LDA gives Cu2ZnSiSe2Te2 (Fmm2) (remark: doubtful: it includes the strain energy of another functional's geometry) a formation energy of -0.22 eV/atom.